DFT results

Bi2FInO4 (No. 12), +0.8% biaxial strain in the (001) plane by HSE06 hybrid DFT → calculated smallest direct gap 3.421 eV, median energy of the optical transitions 7.534 eV
WOCl4 (I4) by optB88-vdW → calculated smallest direct gap 1.819 eV
PSbSr3 (No. 59) by HSE06 hybrid DFT → calculated smallest direct gap 1.485 eV, median energy of the optical transitions 3.933 eV
ClISr (No. 12) by HSE06+D3(BJ) → calculated smallest direct gap 5.524 eV, hole mass (harmonic mean over directions) 1.647 m_e